Relaxed structures from a DFT study of an As vacancy near the interface of Al2O3 on In0.5Ga0.5As(110)

They can include metastable forms and reference structures, such as a clean host or a free molecule. Learned potentials proposed many of the starting structures, and made any amorphous part.

A periodic cell (Al60As53Ga30H4In24O90, charge +1), relaxed in r2SCAN:
261
Lattice="11.849 0 0 0 12.4576 0 0.4713 -0.3127 30.4117" pbc="T T T"
As 1.704 4.133 0.111
As 1.679 8.219 0.162
As 7.377 8.266 0.201
As 1.681 12.44 0.283
As 7.845 4.142 0.432
Ga 3.153 6.186 0.469
Ga 9.098 1.904 0.645
Ga 8.912 6.463 0.684
Ga 8.952 10.035 0.749
Ga 2.833 2.106 0.807
Ga 2.791 10.294 0.752
As 7.759 12.282 0.8
H 8.574 12.304 2.077
In 0.284 4.116 2.324
In 0.333 8.204 2.416
In 6.175 4.15 2.51
As 10.495 6.184 2.547
In 6.098 8.2 2.487
In 0.23 12.343 2.473
As 10.548 2.017 2.607
As 4.517 2.102 2.586
As 4.491 6.145 2.572
As 4.45 10.247 2.57
As 10.509 10.227 2.627
In 5.894 12.379 2.696
As 1.762 4.089 4.548
Ga 3.136 2.028 4.648
Ga 9.086 1.987 4.634
As 7.75 4.075 4.615
Ga 3.193 6.122 4.644
Ga 9.118 6.156 4.63
As 1.813 8.187 4.598
As 7.717 8.21 4.578
Ga 9.077 10.283 4.644
As 1.802 12.372 4.598
As 7.688 12.368 4.647
Ga 3.135 10.279 4.655
As 4.543 1.985 6.694
As 10.461 1.97 6.705
In 0.205 4.052 6.651
In 6.161 4.051 6.706
As 4.554 6.114 6.707
As 10.462 6.127 6.719
In 0.209 8.197 6.663
In 6.148 8.189 6.676
As 4.557 10.273 6.677
As 10.47 10.283 6.687
In 0.221 12.362 6.681
In 6.137 12.363 6.745
Ga 3.184 1.976 8.749
As 1.812 4.038 8.744
Ga 3.182 6.108 8.745
As 1.821 8.187 8.746
Ga 3.196 10.258 8.722
Ga 9.12 10.271 8.746
Ga 9.122 1.965 8.79
As 7.759 4.036 8.804
Ga 9.115 6.115 8.802
As 7.761 8.188 8.76
As 1.835 12.343 8.757
As 7.763 12.347 8.796
As 4.581 1.955 10.806
As 4.571 6.082 10.805
In 0.241 8.178 10.835
As 4.606 10.229 10.752
As 10.498 10.26 10.797
In 0.248 12.344 10.84
As 10.496 1.964 10.869
In 0.256 4.024 10.85
In 6.192 4.027 10.902
As 10.509 6.092 10.89
In 6.193 8.135 10.85
In 6.162 12.336 10.86
Ga 3.175 6.067 12.817
Ga 9.086 10.248 12.804
Ga 3.238 10.254 12.77
As 7.776 -0.096 12.926
Ga 3.239 1.975 12.855
As 7.839 8.1 12.932
As 1.863 8.171 12.906
As 1.869 12.314 12.907
Ga 9.155 1.952 12.955
As 1.815 4.009 12.959
As 7.789 4.041 13.035
Ga 9.27 6.037 13.041
As 4.723 10.306 14.711
As 4.58 6.066 14.893
As 10.387 10.153 14.857
In 12.001 12.195 14.9
As 4.592 1.937 14.966
As 10.587 1.914 15.019
In 0.276 8.238 15
In 6.204 8.161 14.964
In 6.308 -0.103 15.091
In 6.229 3.934 15.166
As 10.755 5.967 15.211
In 0.567 3.832 15.338
Ga 2.539 2.208 16.291
Ga 3.131 7.081 16.489
Ga 3.374 10.628 16.67
Ga 8.942 10.127 16.842
As 1.793 0.01 16.92
Ga 9.376 1.334 17.09
As 8.099 3.652 17.108
Ga 9.159 5.913 17.112
As 1.707 8.828 17.143
As 7.634 7.927 17.177
As 7.629 12.153 17.339
H 4.396 10.771 17.857
O 3.436 6.517 18.271
O 10.283 10.102 18.269
H 7.258 3.742 18.367
O 11.799 3.213 18.733
O 10.484 0.748 18.822
O 9.947 5.63 18.968
O 5.002 4.028 19.18
Al 10.875 11.52 19.174
Al 2.19 0.148 19.344
O 3.589 1.223 19.256
Al 3.809 5.243 19.395
Al 11.266 4.615 19.525
Al 3.713 7.82 19.51
O 5.054 8.98 19.495
Al 6.978 8.462 19.6
O 7.965 9.918 19.633
O 0.682 11.23 19.65
Al 9.679 9.193 19.698
Al 11.306 1.974 19.914
O 8.717 7.739 19.914
Al 4.01 2.658 20.075
O 6.162 11.549 20.104
O 2.714 4.093 20.151
O 3.092 11.112 20.169
O 1.122 1.282 20.347
Al 8.9 6.109 20.333
O 2.165 8.291 20.346
Al 4.76 10.555 20.299
Al 1.706 10.054 20.434
Al 6.217 4.034 20.492
O 7.27 5.446 20.547
O 0.6 5.671 20.484
O 4.44 6.517 20.469
O 5.913 2.34 20.609
O 11.231 8.599 20.627
O 9.989 10.841 20.716
Al 6.152 0.665 20.794
O 10.501 3.639 20.827
Al 7.96 11.213 20.764
Al 0.681 7.405 20.963
O 7.923 0.535 21.087
O 6.605 7.989 21.365
Al 1.686 4.582 21.508
O 10.611 1.189 21.605
Al 5.825 6.381 21.602
Al 1.832 1.788 21.849
O 3.474 2.334 21.812
O 5.376 4.585 21.952
O 9.695 6.011 21.959
Al 11.089 10.018 21.953
O 5.034 0.411 22.082
O 1.096 9.983 22.107
O 4.892 10.163 22.088
Al 8.942 1.434 22.167
Al 9.97 4.256 22.371
O 7.689 10.491 22.393
O 1.001 3.215 22.472
Al 6.379 9.273 22.559
O 8.572 3.136 22.67
O 2.567 5.451 22.738
O 0.473 7.094 22.742
O 1.354 0.518 23.004
Al 11.396 0.464 23.017
Al 4.737 1.984 23.064
Al 10.537 7.205 23.065
O 5.091 6.669 23.166
O 10.337 8.932 23.152
Al 4.65 11.581 23.232
O 10.961 11.285 23.28
Al 4.286 5.067 23.397
O 8.856 0.467 23.671
Al 1.876 9.691 23.68
O 11.011 4.422 23.767
O 2.795 8.202 23.825
O 6.342 1.928 23.933
Al 1.894 6.634 23.941
Al 7.872 11.42 23.953
O 4.242 3.461 24.117
O 3.143 10.883 24.133
O 4.004 0.751 24.232
Al 7.456 3.273 24.165
O 6.072 8.758 24.195
O 6.159 11.676 24.163
O 11.088 1.599 24.331
Al 12.216 3.032 24.305
Al 4.438 7.708 24.417
Al 2.256 0.619 24.535
Al 10.641 10.081 24.588
O 6.819 4.759 24.681
O 10.064 6.777 24.684
O 3.533 6.064 24.93
O 0.62 9.717 24.89
O 1.984 2.299 24.958
O 8.793 10.306 24.953
Al 9.419 1.289 25.205
Al 5.876 0.616 25.309
Al 11.158 5.368 25.307
O 8.718 2.919 25.37
O 0.84 6.413 25.413
Al 3.638 2.812 25.623
O 7.64 0.431 25.945
O 12.013 3.862 25.879
Al 6.481 8.53 25.913
Al 3.261 11.044 25.965
O 1.992 -0.18 26.064
O 7.449 7.031 26.093
O 4.74 8.229 26.138
Al 9.196 7.061 26.209
Al 6.776 5.329 26.315
O 4.872 11.503 26.308
O 4.967 1.832 26.383
O 10.705 10.336 26.365
Al 3.713 5.637 26.664
O 2.928 4.015 26.767
O 10.113 5.663 26.794
O 2.452 9.735 26.824
Al 0.586 9.969 26.76
Al 8.918 10.124 26.786
O 10.02 1.41 26.857
O 7.067 9.843 26.932
O 5.303 5.48 27.107
Al 8.914 3.063 27.159
Al 1.117 6.837 27.166
Al 1.258 3.686 27.273
O 9.378 8.403 27.321
O 2.833 6.988 27.448
O 7.663 4.324 27.506
Al 3.658 8.596 27.542
O 12.085 8.3 27.584
Al 7.864 0.346 27.715
Al 5.693 10.761 27.703
O 0.89 1.984 27.816
Al 1.709 0.327 27.857
O 0.676 5.287 27.965
O 0.438 11.47 27.962
O 9.021 11.478 27.991
Al 4.919 1.244 28.119
Al 11.028 1.855 28.21
O 6.227 -0.103 28.309
O 3.349 0.59 28.251
O 7.976 1.995 28.265
O 10.347 3.504 28.302
Al 10.792 5.211 28.371
O 4.66 9.625 28.502
Al 10.612 8.273 28.637
Al 10.671 11.491 28.793
Al 6.913 3.328 28.892
O 5.388 2.583 29.097
O 10.486 6.621 29.366
O 10.668 0.724 29.493
O 10.561 9.829 29.504
H 4.713 5.886 29.752

A periodic cell (Al60As53Ga30H4In24O90, charge +1), relaxed in r2SCAN:
261
Lattice="11.849 0 0 0 12.4576 0 0.4713 -0.3127 30.4117" pbc="T T T"
As 1.655 4.088 0.16
As 1.651 8.185 0.189
As 7.371 8.265 0.202
As 1.636 12.379 0.321
As 7.839 4.155 0.448
Ga 3.112 6.137 0.498
Ga 9.094 1.921 0.654
Ga 8.912 6.472 0.697
Ga 8.939 10.055 0.739
Ga 2.746 10.25 0.841
As 7.74 12.293 0.802
Ga 2.751 2.043 0.872
H 8.54 12.31 2.089
In 0.243 4.072 2.381
In 0.299 8.165 2.442
In 6.138 4.1 2.515
In 6.076 8.148 2.491
In 0.185 12.295 2.514
As 10.507 1.974 2.648
As 4.47 2.051 2.619
As 4.455 6.095 2.594
As 10.463 6.148 2.58
As 4.422 10.19 2.633
As 10.463 10.183 2.649
In 5.859 12.332 2.707
As 1.715 4.015 4.607
As 7.694 3.995 4.638
As 1.77 8.115 4.626
As 7.659 8.13 4.61
As 1.756 12.296 4.64
Ga 9.033 1.909 4.671
Ga 3.09 1.953 4.696
Ga 3.152 6.047 4.672
Ga 9.063 6.079 4.659
Ga 3.096 10.203 4.721
Ga 9.019 10.204 4.665
As 7.631 12.292 4.676
As 10.402 1.865 6.748
In 0.146 3.949 6.713
In 6.101 3.946 6.734
As 4.49 6.007 6.745
In 0.146 8.096 6.676
In 6.087 8.083 6.715
As 10.402 10.18 6.712
In 0.159 12.254 6.714
As 4.476 1.885 6.754
As 10.4 6.022 6.753
As 4.497 10.17 6.758
In 6.075 12.264 6.779
Ga 9.056 1.832 8.835
Ga 3.097 1.851 8.81
As 1.718 3.908 8.835
As 7.691 3.901 8.838
Ga 3.102 5.972 8.782
Ga 9.049 5.979 8.84
As 1.748 8.057 8.762
As 7.692 8.055 8.804
Ga 3.124 10.127 8.811
Ga 9.047 10.142 8.773
As 1.758 12.211 8.802
As 7.687 12.219 8.841
As 4.495 5.923 10.829
In 12.003 8.018 10.834
As 10.404 10.104 10.83
As 4.471 1.8 10.878
As 10.407 1.798 10.935
In 6.092 3.852 10.916
As 10.418 5.927 10.939
In 6.113 7.977 10.895
As 4.527 10.072 10.866
In 0.169 12.18 10.884
In 6.065 12.196 10.895
In 0.18 3.861 10.983
Ga 3.113 5.863 12.848
Ga 8.941 10.091 12.813
As 1.786 7.97 12.89
Ga 3.16 10.056 12.908
As 1.821 12.141 12.939
Ga 3.148 1.823 12.96
Ga 9.046 1.771 13.016
As 7.728 7.919 12.989
As 7.619 12.178 13.001
As 1.728 3.838 13.121
As 7.642 3.832 13.067
Ga 9.128 5.809 13.064
In 11.812 7.888 14.759
As 10.312 9.994 14.792
As 4.492 5.883 14.936
In 11.908 12.039 14.858
As 10.579 1.791 15.038
As 4.51 10.04 15.002
As 4.521 1.743 15.079
As 10.612 5.603 15.146
In 6.122 7.971 15.058
In 6.16 12.135 15.197
In 6.147 3.756 15.253
In 0.698 3.52 15.661
Ga 2.844 6.757 16.443
Ga 2.777 9.914 16.738
Ga 2.753 1.839 16.785
Ga 8.979 10.073 16.829
As 1.675 12.102 16.947
Ga 9.336 1.295 17.073
Ga 9.125 5.87 17.098
As 1.052 8.153 17.056
As 8.073 3.584 17.166
As 7.638 7.892 17.224
As 7.647 12.064 17.343
O 3.562 6.718 18.192
H 3.476 9.463 18.179
O 10.357 10.161 18.256
H 7.3 3.558 18.477
O 11.825 3.307 18.678
O 10.524 0.811 18.816
O 3.347 1.578 18.786
O 9.95 5.664 18.941
O 4.997 4.205 19.07
Al 10.96 11.587 19.14
Al 2.137 0.227 19.268
Al 3.843 8.091 19.343
Al 3.86 5.468 19.366
Al 11.317 4.718 19.483
O 5.263 9.18 19.545
Al 7.07 8.565 19.629
Al 9.762 9.28 19.703
O 8.059 10.011 19.655
O 0.745 11.315 19.743
Al 11.33 2.073 19.875
Al 3.982 2.821 19.885
O 8.808 7.828 19.914
O 2.764 4.277 20.103
O 3.218 11.334 20.145
O 6.265 11.706 20.082
O 1.162 1.387 20.293
Al 8.938 6.19 20.306
O 2.256 8.46 20.27
O 5.886 2.416 20.382
Al 6.225 4.134 20.365
O 0.639 5.794 20.444
O 4.52 6.745 20.396
Al 4.887 10.711 20.358
O 7.303 5.53 20.505
Al 1.859 10.206 20.486
O 11.3 8.708 20.634
O 10.067 10.951 20.708
Al 6.286 0.81 20.789
O 10.599 3.721 20.808
Al 8.075 11.332 20.752
Al 0.777 7.54 20.9
O 8.032 0.675 21.07
O 6.719 8.073 21.395
Al 1.725 4.713 21.468
Al 5.873 6.487 21.544
O 10.693 1.292 21.596
O 3.532 2.327 21.613
Al 1.869 1.881 21.798
O 5.374 4.669 21.842
O 9.754 6.095 21.928
Al 11.181 10.118 21.934
O 5.156 0.517 22.053
O 1.2 10.081 22.124
O 4.969 10.282 22.109
Al 9.038 1.55 22.17
Al 10.046 4.355 22.34
O 1.1 3.321 22.443
O 7.754 10.621 22.383
Al 6.469 9.373 22.557
O 8.644 3.244 22.655
O 2.625 5.566 22.691
O 0.552 7.202 22.696
O 1.412 0.612 22.96
Al 11.46 0.552 23.002
Al 4.768 2.078 22.981
Al 10.612 7.303 23.02
O 5.161 6.737 23.126
O 10.41 9.031 23.132
Al 4.718 11.705 23.235
Al 4.333 5.155 23.332
O 11.038 11.376 23.274
O 8.927 0.574 23.663
O 11.095 4.516 23.73
Al 1.95 9.772 23.697
O 2.874 8.289 23.816
O 6.38 2.044 23.888
Al 1.955 6.732 23.91
Al 7.938 11.532 23.95
O 4.239 3.53 24.012
O 4.039 0.845 24.147
Al 7.514 3.371 24.142
O 3.198 10.986 24.13
O 6.14 8.84 24.18
O 6.223 11.789 24.16
O 11.155 1.697 24.309
Al 0.435 3.126 24.277
Al 4.517 7.774 24.386
Al 2.305 0.688 24.498
O 10.132 6.864 24.644
Al 10.701 10.165 24.572
O 6.831 4.832 24.667
O 2.03 2.37 24.928
O 3.601 6.132 24.894
O 0.68 9.793 24.888
O 8.853 10.405 24.937
Al 9.495 1.397 25.192
Al 5.949 0.738 25.282
O 8.778 3.022 25.349
Al 11.226 5.461 25.275
O 0.906 6.504 25.388
Al 3.675 2.906 25.56
O 12.073 3.951 25.849
O 7.696 0.543 25.924
Al 6.542 8.607 25.899
O 2.044 -0.088 26.041
Al 3.31 11.132 25.964
O 7.512 7.107 26.063
O 4.802 8.293 26.108
Al 9.26 7.143 26.175
O 4.978 1.909 26.333
Al 6.825 5.413 26.301
O 4.919 11.595 26.289
O 10.758 10.408 26.351
Al 3.769 5.719 26.634
O 2.977 4.097 26.723
O 10.082 1.51 26.843
O 10.184 5.75 26.764
O 2.504 9.816 26.811
Al 0.634 10.04 26.755
Al 8.974 10.205 26.769
O 7.123 9.928 26.907
Al 8.97 3.154 27.146
O 5.355 5.571 27.098
Al 1.308 3.762 27.244
Al 1.173 6.916 27.15
O 9.43 8.479 27.299
O 2.889 7.07 27.422
O 7.719 4.413 27.49
Al 3.723 8.671 27.505
O 12.134 8.374 27.578
Al 7.91 0.433 27.697
Al 5.745 10.844 27.679
Al 1.745 0.411 27.821
O 0.93 2.064 27.796
O 0.737 5.361 27.948
O 0.479 11.552 27.948
O 9.07 11.565 27.968
Al 4.94 1.322 28.087
Al 11.07 1.94 28.221
O 8.031 2.08 28.243
O 6.27 -0.013 28.279
O 3.376 0.651 28.266
O 10.394 3.594 28.296
Al 10.849 5.296 28.352
O 4.726 9.69 28.462
Al 10.654 8.337 28.629
Al 10.712 11.561 28.793
Al 6.955 3.406 28.864
O 5.423 2.678 29.021
O 10.514 6.687 29.355
O 10.693 0.795 29.491
O 10.577 9.893 29.497
H 4.656 5.831 29.766

A periodic cell (Al60As53Ga30H4In24O90, charge +2, net moment 1 μB), relaxed in r2SCAN:
261
Lattice="11.849 0 0 0 12.4576 0 0.4713 -0.3127 30.4117" pbc="T T T"
As 1.721 4.114 0.134
As 1.705 8.194 0.202
As 7.385 8.259 0.206
As 1.695 12.416 0.301
As 7.842 4.135 0.428
Ga 3.178 6.146 0.487
Ga 9.106 1.893 0.633
Ga 8.921 6.449 0.675
Ga 8.963 10.028 0.744
Ga 2.842 2.078 0.829
Ga 2.801 10.274 0.778
As 7.766 12.273 0.807
H 8.582 12.302 2.085
In 0.299 4.11 2.341
In 0.343 8.195 2.439
In 6.189 4.142 2.51
In 6.117 8.192 2.491
In 0.247 12.338 2.486
As 10.554 2.015 2.604
As 4.527 2.099 2.617
As 4.5 6.146 2.6
As 10.501 6.18 2.552
As 4.463 10.24 2.596
As 10.517 10.228 2.634
In 5.908 12.372 2.705
Ga 9.095 1.978 4.624
As 1.771 4.087 4.573
As 7.752 4.077 4.626
Ga 9.131 6.146 4.635
As 1.812 8.186 4.638
As 7.728 8.21 4.589
As 1.812 12.373 4.622
Ga 3.153 2.021 4.688
Ga 3.203 6.113 4.671
Ga 3.147 10.267 4.677
Ga 9.094 10.275 4.655
As 7.694 12.366 4.662
As 10.464 1.984 6.695
In 0.22 4.056 6.676
In 6.17 4.059 6.721
As 4.556 6.131 6.739
As 10.468 6.138 6.731
In 0.224 8.202 6.717
In 6.163 8.193 6.686
As 4.561 10.281 6.705
As 10.477 10.297 6.708
In 0.233 12.371 6.699
As 4.549 1.998 6.751
In 6.147 12.367 6.762
Ga 3.201 1.985 8.831
Ga 9.125 1.966 8.772
As 7.758 4.044 8.82
As 1.823 4.054 8.771
Ga 3.2 6.115 8.798
Ga 9.13 6.113 8.818
As 1.821 8.194 8.814
As 7.765 8.194 8.772
Ga 3.194 10.261 8.75
Ga 9.128 10.266 8.769
As 1.842 12.359 8.778
As 7.762 12.354 8.817
As 10.529 1.984 10.816
In 6.171 8.161 10.845
As 10.512 10.248 10.817
As 4.585 10.259 10.779
In 6.146 -0.097 10.878
As 4.562 1.99 10.93
In 0.29 4.043 10.887
In 6.201 4.055 10.932
As 4.564 6.105 10.862
As 10.518 6.106 10.905
In 0.277 8.174 10.945
In 0.251 12.335 10.851
Ga 9.153 1.984 12.849
Ga 3.237 10.213 12.826
Ga 9.098 10.224 12.823
As 7.832 -0.09 12.882
As 7.749 8.149 12.939
As 1.875 12.289 12.922
Ga 3.211 1.923 13.027
As 1.881 4.033 12.983
Ga 3.353 6.058 13.018
Ga 9.172 6.139 12.986
As 1.909 8.135 13.021
As 7.782 4.05 13.055
As 4.861 10.233 14.659
In 11.957 12.286 14.832
As 10.622 2.045 14.885
As 10.429 10.198 14.867
In 6.377 -0.121 15.033
In 6.101 7.919 14.984
As 4.611 1.839 15.114
In 6.034 4.075 15.077
In 0.329 4.264 15.07
As 10.592 6.302 15.13
As 4.344 6.039 15.244
In 0.464 8.401 15.209
Ga 9.1 1.551 16.696
Ga 3.759 10.463 16.728
Ga 8.986 10.191 16.847
Ga 3.076 1.498 17.038
As 7.977 3.789 16.969
As 1.552 11.933 17.045
Ga 9.096 6.011 17.075
Ga 1.162 3.123 17.221
As 7.621 8.013 17.155
As 7.659 12.227 17.322
As 1.735 9.397 17.407
H 4.611 11.156 17.842
H 7.269 3.706 18.307
O 2.996 6.615 18.319
O 10.292 10.15 18.307
O 11.877 3.256 18.727
O 9.911 5.606 18.945
O 10.538 0.779 18.951
O 3.465 1.275 19.003
O 4.869 4.063 19.053
Al 3.659 5.319 19.226
Al 10.846 11.565 19.251
Al 2.059 0.086 19.413
Al 3.638 7.822 19.407
O 4.995 9.021 19.443
Al 11.262 4.679 19.529
Al 6.935 8.489 19.555
O 7.939 9.937 19.606
Al 9.66 9.21 19.706
O 8.703 7.754 19.904
O 0.612 11.308 19.903
Al 11.279 1.96 20.018
Al 3.947 2.691 19.968
O 2.648 4.087 20.088
O 6.148 11.578 20.077
O 3.074 11.168 20.184
O 1.151 1.37 20.346
Al 6.119 4.064 20.341
Al 8.855 6.119 20.3
O 4.494 6.511 20.297
Al 4.748 10.571 20.287
O 5.853 2.336 20.395
O 2.178 8.306 20.416
O 7.233 5.433 20.467
O 0.574 5.687 20.488
Al 1.701 10.043 20.452
O 11.23 8.608 20.625
Al 6.19 0.7 20.758
O 10.577 3.598 20.783
O 9.933 10.829 20.758
Al 7.957 11.21 20.765
Al 0.696 7.428 20.974
O 7.937 0.545 21.083
O 6.573 8 21.311
Al 1.685 4.6 21.485
Al 5.785 6.382 21.504
O 10.627 1.208 21.673
O 3.491 2.278 21.703
Al 1.838 1.811 21.877
O 5.334 4.561 21.863
O 9.693 5.976 21.911
Al 11.097 10.018 21.955
O 5.093 0.44 22.061
O 1.097 9.956 22.137
O 4.885 10.187 22.072
Al 8.943 1.416 22.192
Al 9.991 4.232 22.336
O 7.666 10.481 22.384
O 1.028 3.238 22.485
Al 6.358 9.26 22.526
O 8.593 3.13 22.651
O 2.575 5.471 22.697
O 0.462 7.076 22.741
O 1.356 0.52 22.997
Al 4.743 1.993 23.022
Al 10.524 7.192 23.038
Al 11.404 0.446 23.06
O 5.076 6.666 23.085
O 10.336 8.921 23.149
Al 4.662 11.606 23.214
Al 4.289 5.064 23.335
O 10.965 11.272 23.297
O 8.853 0.448 23.684
O 11.009 4.403 23.746
Al 1.883 9.682 23.693
O 2.8 8.195 23.829
O 6.347 1.946 23.911
Al 1.895 6.632 23.923
Al 7.87 11.394 23.942
Al 7.467 3.285 24.148
O 4.213 3.452 24.051
O 3.142 10.895 24.127
O 4.004 0.756 24.179
O 6.072 8.738 24.164
O 6.163 11.685 24.161
Al 12.213 3.021 24.309
O 11.094 1.584 24.364
Al 4.451 7.686 24.379
Al 2.268 0.599 24.523
Al 10.644 10.06 24.593
O 6.796 4.756 24.665
O 10.051 6.755 24.657
O 1.984 2.283 24.948
O 3.558 6.047 24.896
O 0.622 9.703 24.903
O 8.792 10.29 24.952
Al 9.405 1.28 25.217
Al 5.893 0.632 25.294
Al 11.157 5.364 25.284
O 8.72 2.922 25.361
O 0.846 6.402 25.399
Al 3.635 2.818 25.584
O 12.011 3.862 25.868
Al 6.483 8.527 25.888
O 7.641 0.45 25.95
Al 3.267 11.035 25.959
O 2.002 -0.183 26.057
O 7.45 7.026 26.074
O 4.745 8.215 26.108
Al 9.196 7.054 26.191
Al 6.772 5.327 26.302
O 4.872 11.508 26.303
O 4.952 1.831 26.355
O 10.704 10.331 26.374
Al 3.722 5.636 26.636
O 2.93 4.016 26.734
O 10.127 5.668 26.782
O 2.457 9.729 26.819
Al 0.591 9.961 26.762
Al 8.914 10.117 26.784
O 10.011 1.412 26.865
O 7.064 9.838 26.916
O 5.304 5.475 27.107
Al 8.913 3.063 27.156
Al 1.264 3.685 27.249
Al 1.122 6.828 27.151
O 9.378 8.393 27.311
O 2.839 6.982 27.429
O 7.664 4.327 27.495
Al 3.672 8.586 27.512
O 12.093 8.29 27.587
Al 7.861 0.35 27.72
Al 5.693 10.759 27.692
Al 1.71 0.334 27.829
O 0.89 1.989 27.808
O 0.688 5.278 27.96
O 0.446 11.475 27.96
O 9.014 11.476 27.989
Al 4.91 1.245 28.1
Al 11.029 1.859 28.209
O 6.222 -0.102 28.303
O 3.339 0.594 28.26
O 7.974 2 28.27
O 10.346 3.508 28.301
Al 10.801 5.211 28.358
O 4.668 9.61 28.483
Al 10.611 8.265 28.626
Al 10.671 11.487 28.778
Al 6.905 3.334 28.878
O 5.381 2.587 29.075
O 10.488 6.613 29.363
O 10.671 0.722 29.49
O 10.562 9.823 29.496
H 4.737 5.865 29.773
